Simulation summary

RPBE gives the CsCl-type NiAl(110) / about 10 Å of melt-quenched TaN / CsCl-type NiAl(110) junction (the lowest in energy of 3 small samples, listed from the bottom up, close-packed rows parallel) (remark: the same calculation in r2SCAN missed its lab check; a learned potential made the glass) an unrelaxed work of separation at the weakest rigid cut of 2.73 J/m², a relaxed work of separation at the weakest unrelaxed cut of 1.62 J/m², a rigid work of separation (between the lower NiAl and the TaN) of 2.94 J/m² and a rigid work of separation (between the TaN and the upper NiAl) of 2.73 J/m².